First-principles data

We ran PW6B95-D3(BJ)//ωB97X-D3(BJ) on the reactant complex of the gas-phase reaction Si(CH3)3(NHSi(CH3)3) + Si(OH)(OSiH3)3 → Si(OH)(CH3)3 + Si(CH3)3(NHSi(OSiH3)3) (singlet; second reactant: a molecular model of a lone silanol; surface modeled: silica) (remark: not checked against measurements) and found that its enthalpy relative to the separated reactants at 298 K is -43.7 kJ mol⁻¹.

We ran PW6B95-D3(BJ)//ωB97X-D3(BJ) on the reactant complex of the gas-phase abstraction Ru(dmbd)(CO)3 + H → Ru(CH3C(CH2)C(CH2)CH2)(CO)3 + H2 (doublet; dmbd: 2,3-dimethylbutadiene) (remark: not checked against measurements) and found that its enthalpy relative to the separated reactants at 298 K is -76.1 kJ mol⁻¹.

We ran ωB97M-V//ωB97X-D3(BJ) on the entrance-channel complex of the gas-phase Co(CH₂CHCH₂)(CO)₃ + BH₃ → CoH(CO)₃ + BH₂CH₂CHCH₂ exchange reaction (spin multiplicity 1) (remark: not checked against measurements) and found that its enthalpy relative to the separated reactants at 298 K is -40.2 kJ mol⁻¹.

When the reactant complex of the gas-phase reaction Si(CH3)2(N(CH3)2)2 + cyclo[NHSiH2NHSiH2] → Si(CH3)2(N(CH3)2)(cyclo[NSiH2NHSiH2]) + HN(CH3)2 (singlet; second reactant: a molecular model of a silazane ring of two Si; surface modeled: silicon nitride) is calculated with ωB97M-V//ωB97X-D3(BJ) (remark: not checked against measurements; a structure keeps a stray imaginary mode), the enthalpy relative to the separated reactants at 298 K is -26.2 kJ mol⁻¹.

We ran PBE0-D3(BJ)//ωB97X-D3(BJ) on the reactant complex (RC) for the abstraction TiCl₄(g) + SiCl₃(g) → TiCl₃(g) + SiCl₄(g) (spin multiplicity 2) (remark: not checked against measurements) and found that its enthalpy relative to the separated reactants at 298 K is -21.8 kJ mol⁻¹.

We ran r2SCAN-D4//ωB97X-D3(BJ) on an intermediate of the gas-phase ligand exchange Al(CH3CH(CH3)O)(CH3)2 + SiH2Cl2 → Al(CH3)2Cl + SiH2ClOCH(CH3)2 (off-pathway species, S = 0, with both reactant-side and product-side bonds) (remark: not checked against measurements) and found that its enthalpy relative to the separated reactants at 298 K is -61.9 kJ mol⁻¹.

We ran r2SCAN-D4//ωB97X-D3(BJ) on the reactant complex of the gas-phase silylation AlCl3 + Si2H6 → Al(SiH3)Cl2 + SiH3Cl (singlet) (remark: not checked against measurements) and found that its enthalpy relative to the separated reactants at 298 K is -31.0 kJ mol⁻¹.

We ran PW6B95-D3(BJ)//ωB97X-D3(BJ) on the product complex of the gas-phase ligand exchange RuCl4 + BH3 → RuHCl3 + BH2Cl (singlet) (remark: not checked against measurements; a ground state's spin is unsure) and found that its enthalpy relative to the separated reactants at 298 K is -118.4 kJ mol⁻¹.

We ran r2SCAN-D4//ωB97X-D3(BJ) on the product adduct in the gas-phase ligand-exchange reaction of Ga(CH₃)₃ with AlH₃ to give GaH(CH₃)₂ and AlH₂(CH₃) (spin multiplicity 1) (remark: not checked against measurements) and found that its enthalpy relative to the separated reactants at 298 K is -150.3 kJ mol⁻¹.

We ran PBE0-D3(BJ)//ωB97X-D3(BJ) on the reactant complex of the gas-phase abstraction HfCl4 + CH3 → HfCl3 + CH3Cl (doublet) (remark: not checked against measurements; strong spin-orbit coupling is left out) and found that its enthalpy relative to the separated reactants at 298 K is -18.0 kJ mol⁻¹.

We ran PBE0-D3(BJ)//ωB97X-D3(BJ) on the product adduct in the gas-phase ligand-exchange reaction of GaF₃ with Si₂H₆ to give GaHF₂ and SiH₃SiH₂F (spin multiplicity 1) (remark: not checked against measurements) and found that its enthalpy relative to the separated reactants at 298 K is -111.5 kJ mol⁻¹.

When the precursor complex for gas-phase conversion of MoO₂Br₂ and Si(OCH₃)(OSiH₃)₃ into MoO₂(CH₃O)Br and SiBr(OSiH₃)₃ (singlet; second reactant: a molecular model of a methoxy group; surface modeled: silica) is calculated with PW6B95-D3(BJ)//ωB97X-D3(BJ) (remark: not checked against measurements), the enthalpy relative to the separated reactants at 298 K is -58.6 kJ mol⁻¹.

When the pre-reactive complex for the protonolysis reaction MoCl₄ + N₂H₄ → Mo(NH₂NH)Cl₃ + HCl in the gas phase (total spin 1) is calculated with PW6B95-D3(BJ)//ωB97X-D3(BJ) (remark: not checked against measurements), the enthalpy relative to the separated reactants at 298 K is -110.6 kJ mol⁻¹.

When a gas-phase ligand-exchange intermediate (reactants AlH(CH₃)₂ + AlI₃, products Al(CH₃)₂I + AlHI₂) (spin multiplicity 1, containing both the breaking and the forming bonds) is calculated with PW6B95-D3(BJ)//ωB97X-D3(BJ) (remark: not checked against measurements), the enthalpy relative to the separated reactants at 298 K is -143.6 kJ mol⁻¹.

We ran PW6B95-D3(BJ)//ωB97X-D3(BJ) on the product complex that precedes separation into SiF(OCH₃)₂(CH₂CH₂CH₃) and Si(OCH₃)(OSiH₃)₃ in the vapor-phase Si(OCH₃)₃(CH₂CH₂CH₃) + SiF(OSiH₃)₃ reaction (singlet; second reactant: a molecular model of a fluoride; surface modeled: silica) (remark: not checked against measurements) and found that its enthalpy relative to the separated reactants at 298 K is -40.0 kJ mol⁻¹.

We ran PBE0-D3(BJ)//ωB97X-D3(BJ) on the reactant complex of the gas-phase oxidative addition Co(CH2CHCH2)(CO)2 + Si2H6 → Co(CH2CHCH2)(SiH3)2(CO)2 (singlet) (remark: not checked against measurements) and found that its enthalpy relative to the separated reactants at 298 K is -36.2 kJ mol⁻¹.